{"formula": "double perovskite Ba2HoO6Ru", "xc": "r2SCAN", "distance to the next valence band of its spin [eV]": 0.28}
{"formula": "BaUO3 (barium uranium oxide)", "sg": "Imma", "xc": "r²SCAN+U", "distance to the next valence band of its spin [eV]": 0.10}
{"formula": "C2Fe2O7", "sg": "P321", "xc": "r²SCAN+U", "distance to the next valence band of its spin [eV]": 0.00}
{"formula": "Br3ClRu", "sg": "Cmcm", "xc": "r²SCAN+rVV10", "distance to the next valence band of its spin [eV]": 0.00}
{"formula": "TlFeMo2O8 (thallium iron molybdenum oxide)", "sg": "Pnma", "xc": "r²SCAN+U", "distance to the next valence band of its spin [eV]": 0.00}
{"formula": "LiNbO3-type FeO3Sc", "sg": "R3c", "xc": "r²SCAN+U", "distance to the next valence band of its spin [eV]": 0.00}
{"formula": "B4H16Np", "sg": "P42/nmc", "xc": "r²SCAN+rVV10", "distance to the next valence band of its spin [eV]": 0.00, "distance to the valence top of the other spin [eV]": 1.26}
{"formula": "F4NpO2Rb2", "sg": "C2/m", "xc": "r2SCAN", "distance to the next valence band of its spin [eV]": 1.49, "distance to the valence top of the other spin [eV]": 1.02}
{"formula": "Ca4MnN4 (calcium manganese nitride)", "sg": "Pnma", "xc": "r2SCAN", "distance to the next valence band of its spin [eV]": 0.00}
{"formula": "Fe10O9F11", "sg": "P1", "xc": "r²SCAN+U", "distance to the next valence band of its spin [eV]": 1.23, "distance to the valence top of the other spin [eV]": 0.89}
{"formula": "KFeBr3 (potassium iron bromide)", "sg": "Pnma", "xc": "r²SCAN+U+rVV10", "distance to the next valence band of its spin [eV]": 0.03}
{"formula": "Li4MnCr3O8 (lithium manganese chromium oxide)", "sg": "C2/m", "xc": "r²SCAN+U", "distance to the next valence band of its spin [eV]": 0.42}